DFT results

A surface Rh atom (bonded to 9 Rh, and to 2 C of the adsorbate; 0.2 Å above the adsorbate-free surface's top heavy atom) beside intact adsorbed C2H4 on clean Rh(111) (adsorbed at an areal density of 1.01/nm²) was studied in r2SCAN+rVV10, where its d_min(Rh–Rh) equals 2.71 Å, its longest Rh–Rh bond equals 2.82 Å, its d_min(Rh_surf–C_ads) equals 2.14 Å and its d_max(Rh–C) to the adsorbate equals 2.15 Å.